Calculated properties

[a mean-field microkinetic model on RPBE//rev-vdW-DF2 (worse than guessing on published processes)] thermal ALD of Ru on Ru(10-15) from Ru(EtCp)2, then N2H4, doses: 10 Pa for 2 s then 100 Pa for 10 s, with 5 s purges (remark: this model missed its lab check; every site acts as a step edge in the model; the precursor already loosens a ligand as it lands; the model has no sink for the precursor's carbon, so any that stays limits growth; no growth of Ru; that may be false, as this functional puts deposition too far uphill): net GPC (Ru, 300 °C) = 0.00 atoms/nm², net GPC (Ru, 400 °C) = 0.089 atoms/nm²